crystal & symmetry & case & functional & remark & surface energy per unit area [J m-2] & measured \\
\hline
YIn$_{2}$N$_{3}$ & Immm, No. 71 & (001) surface, 10.0 Å film & DFT-r2SCAN & doubtful: it includes the strain energy of another functional's geometry & 2.27 & - \\
PdAuSn$_{8}$ & C222, No. 21 & (100) surface, 6.6 Å film & DFT-PBE & - & 0.39 & - \\
L12 PtNi3 & Pm-3m & (111) surface, 6.3 Å film & DFT-r2SCAN & doubtful: it includes the strain energy of another functional's geometry & 1.85 & - \\
TiGeO$_{4}$ & Imm2, No. 44 & (100) surface, 5.6 Å film & PET-OMat-S (machine-learned potential) & - & 0.07 & - \\
InBP$_{2}$ & R3m, No. 160 & (11$\bar{2}$0) surface, 7.3 Å film & DFT-PBEsol & - & 0.24 & - \\
T′-phase lanthanum copper oxide & - & (100) surface, 10.0 Å film & DFT-PBE & - & 0.92 & - \\
bcc elemental iron & - & (001) surface, 12.6 Å film & DFT-PBEsol & - & 3.02 & Fe (δ, Im-3m): mean surface energy = 2.08 J/m² (solid at melting point) \\
B1 lead(II) selenide & - & (001) surface, 15.4 Å film & DFT-r2SCAN & - & 0.24 & - \\
In$_{2}$PAs & Pmn2$_{1}$, No. 31 & (100) surface, 8.6 Å film & WC & doubtful: it includes the strain energy of another functional's geometry & 0.58 & - \\
Ru$_{2}$PtNi & P4mm, No. 99 & (110) surface, 5.7 Å film & MACE-MPA-0 (machine-learned potential) & - & 2.45 & - \\
Heusler MnCo2Si & Fm-3m & (110) surface, 7.9 Å film & DFT-PBE & doubtful: it includes the strain energy of another functional's geometry & 2.33 & - \\
Hf3As2S3 & P-62m & (10-10) surface, 18.5 Å film & MACE-MPA-0 (machine-learned potential) & - & 1.39 & - \\